DFT results

Q: What does DFT-HSE06 give for CsRbKCrF6 (F-43m) (remark: doubtful: it includes the strain energy of another functional's geometry)?
A: The energy of mixing from Cs2KCrF6 and Rb2KCrF6 in the Fm-3m structure is 1.731 meV/atom.